Calculated properties

At the PBEsol level, intermetallic Nb₃Co₄Al₅ (Pm) shows a mean distance from Nb to its 12 nearest neighbours of 2.689 Å.

At the PBE level, Ti2NbAl8 (Cm) shows a mean distance from Nb to its 12 nearest neighbours of 2.852 Å and a mean distance from Ti to its 12 nearest neighbours of 2.841 Å.